Simulation summary

a-Al₂O₃/a-InGaZn₄O₇ stack, O atom (bonded to 1 Al at 1.77 Å and 2 Zn at 1.88 to 2.02 Å; 2.8 Å from the defect's centre; 0.4 Å into the amorphous Al2O3 from the interface) at an O vacancy (charge 0; 0.1 Å into the amorphous Al2O3 from the interface) in a stack
functional: PBEsol ΔSCF on HSE06 geometries
remark: atoms' shifts narrowly missed their lab check; one small model of the interface; includes a wider rearrangement of the stack
ΔEB(O 1s) relative to the same atom in the defect-free system: -0.39 eV
O 1s core-level shift in the initial-state approximation, with respect to the same atom in the absence of the defect: -0.22 eV
final-state relaxation contribution to the O 1s BE shift vs. the same atom with no defect: -0.17 eV

amorphous HfO2 on amorphous InGaZnO4, O atom (bonded to 1 H at 1.00 Å and 2 Ga at 1.89 to 1.95 Å; bonded to the added H; 3.3 Å into the amorphous InGaZnO4 from the interface) at interstitial H (charge +1; 4.0 Å into the amorphous InGaZnO4 from the interface) in a stack
functional: PBEsol ΔSCF on HSE06 geometries
remark: atoms' shifts narrowly missed their lab check; one small model of the interface
O 1s BE shift (reference: mean peak position inside the amorphous InGaZnO₄, defect absent): 1.32 eV
initial-state term of the O 1s XPS chemical shift, measured from the mean peak position within the amorphous InGaZnO₄ layer of the model without the defect: 0.63 eV
final-state contribution to the O 1s core-level shift relative to the mean line inside defect-free amorphous InGaZnO₄: 0.69 eV

hydroxylated α-Al₂O₃(0001) termination with 15.3 μ-OH/nm², O atom (in a molecule with no bond to the surface; bonded to C and Ir; one of 6 alike) of intact adsorbed Ir(acac)3, adsorbate coverage of 0.73 per nm²
functional: PBEsol ΔSCF on r²SCAN+rVV10 geometries
remark: not checked against measurements
core-level O 1s binding-energy shift (relative to O bonded to C and Ir in gaseous Ir(acac)3): -0.49 eV

monoclinic ZrO₂, (Nb_Zr + Si_Zr) complex, charge +1, atom: O with 1 Si at 1.69 Å and 3 Zr at 2.41 to 2.84 Å, 1.7 Å from the defect
functional: r²SCAN ΔSCF
remark: such values missed their lab check
oxygen 1s core-electron binding energy minus its value at the same site in the defect-free lattice: 0.58 eV
O 1s core-level shift with respect to the site-averaged pristine bulk value: 0.80 eV
initial-state component of the oxygen 1s XPS chemical shift, referenced to the same crystallographic site in the defect-free host: 0.32 eV
final-state contribution to the O 1s core-level shift relative to the same site in the perfect crystal: 0.26 eV